Simulation summary

In₂GaP₂As (Cm)
functional: r2SCAN
mean As-site bond distance (CN = 4): 2.576 angstrom